| Crystal | Symmetry | System | Functional | Remark | Result |
|---|---|---|---|---|---|
| interstitial H near the interface of amorphous HfO2 on amorphous InGaZn4O7 | - | 5.8 Å into the amorphous HfO2 from interface 2, bonded to 1 O at charge +1, bonded to 2 Hf at charge -1 | HSE06 | one site in one model; one charge is only metastable; its depth differs with its charge; this method missed its lab check | +1/-1 trap level above the valence band edge of amorphous HfO₂ 3.87 eV; conduction band minimum of amorphous HfO₂ minus the (+1/-1) charge transition level 1.68 eV |
| gas-phase reaction Bi(OtBu)3 + NH3 → Bi(NH2)(OtBu)2 + tBuOH | - | - | ωB97M-V//PBE0-D3(BJ) | not checked against measurements; the barrier from the reactants' complex may be much higher | ΔH‡ (298 K), one step, relative to separated reactants 63.6 kJ mol⁻¹; ΔG^‡ at 298 K, 1 bar for one step, referenced to isolated reactants 114 kJ mol⁻¹; ΔG^‡ at 500 K, 1 bar for one step, referenced to isolated reactants 148 kJ mol⁻¹; ΔG^‡ at 700 K, 1 bar for one step, referenced to isolated reactants 181 kJ mol⁻¹ |
| pristine Co(0001) | - | surface Co atom (bonded to 9 Co, and to S of the adsorbate; 0.1 Å above the adsorbate-free surface's top heavy atom; one of 2 alike) beside reacted BuSH (split into C4H9S (on Co) and H (on Co)), adsorbate coverage of 1.19 per nm² | PBEsol ΔSCF on r2SCAN+rVV10 geometries | its lab check passed, but had no case like this; other products may be lower; about the mean of a spin-split line | Co 2p3/2 core-level shift with respect to the substrate line -0.18 eV |
| the transition state of the gas-phase reaction Si(OCH3)3(CH2CH2CH3) + SiH(OSiH3)3 → Si(OCH3)2(CH2CH2CH3)(Si(OSiH3)3) + CH3OH | - | singlet path; second reactant: a molecular model of a hydride; surface modeled: silica | ωB97X-D3(BJ) | - | imaginary frequency ν‡ (absolute value) 672 cm⁻¹; Si–H distance for the extra bond between the two reactants 1.97 Å; Mayer bond index of the additional Si–H bond joining the two reactants 0.16; net Hirshfeld charge on the first reactant moiety 0.19 e |
| In-Ga-Zn oxide (amorphous, 1:3:6 metal atomic ratio) | - | O atom (of a hydroxyl; neighbours Zn at 1.94 Å (which has 4 O), Zn at 2.03 Å (5 O), Zn at 2.07 Å (4 O); H at 1.020 Å; 1.02 Å from the defect) at interstitial H (charge +1; as a hydroxyl; nearest metals Zn at 2.2 Å, Zn at 2.4 Å, Zn at 2.4 Å, Ga at 2.6 Å and Zn at 2.8 Å) | LAK on r2SCAN geometries | such values missed their lab check; a learned potential made the glass; includes a lasting rearrangement of the glass | nuclear quadrupole coupling constant C_Q of ¹⁷O -3.03 MHz; quadrupolar asymmetry parameter ηQ 0.39 |
| α-quartz SiO₂ | P3₂21, trigonal | C_Si–N_O pair, charge 0, spin 1/2, about C1 symmetry, nucleus: N with 1 C at 1.43 Å and 1 Si at 1.74 Å, part of the defect and with the most spin | HSE06 | - | ¹⁴N Fermi contact hyperfine constant 31.8 MHz; dipolar hyperfine coupling T of ¹⁴N (A∥ = A_iso + 2T) 41.5 MHz; ¹⁴N quadrupole coupling constant e²qQ/h -5.73 MHz; electric field gradient asymmetry parameter 0.61; site spin magnetisation (Voronoi-cell integration) 0.861 electrons; site-projected net spin of s character (PAW sphere) 0.022 electrons |
| a-Al₂O₃ slab with 7.2 surface OH per nm² | - | reaction O-H* + Si2H6 → O-SiH3* + SiH4, lateral cell area: 1.11 nm² | HSE06-D3(BJ)//r2SCAN+rVV10 | r2SCAN+rVV10 missed its lab check on barriers; one patch of a glass that a learned potential made; other bonds change too; the slab has a lower form | ETS relative to the separated reactants 0.14 eV |
| OH-terminated a-MoO₃ (4.1 OH/nm²) as a model for molybdenum native oxide | - | reaction O-[C3H9Si]* + HfCl4 → O-HfCl3* + [C3H9Si]Cl at a full inhibitor layer of (dimethylamino)trimethylsilane (bound by SiMe3(NMe2) + H* → SiC3H9* + C2H7N; 2.7 per nm²), less one molecule per cell,, lateral cell area: 1.46 nm² | ωB97M-V//r2SCAN+rVV10 | not checked against measurements; one patch of a glass that a learned potential made | ETS relative to the separated reactants 0.71 eV; ETS − EIS, with the adsorbed state as initial state (IS) 1.95 eV; ΔE, separated reactants → adsorbed products -0.73 eV; ΔE, separated reactants → separated products 0.04 eV |
| the gas-phase dissociative ionization e⁻ + Ir(C5Me5)(C2H4) → Ir(C2H4)⁺ + C5Me5 + 2 e⁻ | - | - | PBE0-D3(BJ)//ωB97X-D3(BJ) | not checked against measurements | 0 K thermochemical threshold energy 11.52 eV |
| amorphous Si₂N₂O (1.7 NH₂/nm², 3.4 OH/nm², 3.4 NH/nm²) | - | reaction N-H* + GeCl4 → N-GeCl3* + HCl, surface cell area 1.18 nm², p = 10 Pa | transition-state theory on HSE06-D3(BJ)//r2SCAN+rVV10 | r2SCAN+rVV10 missed its lab check on sticking probabilities; its edge-sharing tetrahedra may be unusually reactive; one patch of a glass that a learned potential made; the slab has a lower form | log10 kr (reverse reaction, kr in s⁻¹) at 250 °C 6.9; log10 of the probability of reaction per gas-surface collision at 250 °C -4.5 |
| thermal ALD of MoSi2 on Si-terminated tetragonal MoSi2(112) from Mo(N(CH3)2)4, then SiH2I2 | - | doses: 10 Pa for 2 s then 100 Pa for 10 s, with 5 s purges | a mean-field microkinetic model on rev-vdW-DF2 (worse than guessing on published processes) | this model missed its lab check; growth from the precursor alone may be false; the model has no sink for the precursor's carbon, so any that stays limits growth; no growth of MoSi2, with solid Si3N4 favoured; that may be false, as this functional puts deposition too far uphill | net Mo growth per cycle at 100 °C 0.00 atoms/nm²; net Si growth per cycle at 100 °C 0.00 atoms/nm² |
| surface reaction CHNH_ads → CNH_ads + H_ads on single-crystal Ni(111) | - | - | harmonic transition-state theory on rev-vdW-DF2 | this method missed its lab check on barriers | decadic logarithm of the forward rate coefficient in s⁻¹ at 200 °C 6.7; decadic logarithm of the forward rate coefficient in s⁻¹ at 300 °C 8.0; decadic logarithm of the forward rate coefficient in s⁻¹ at 400 °C 8.9; log10 kb (s⁻¹ per site, unit coverages) at 300 °C 3.9 |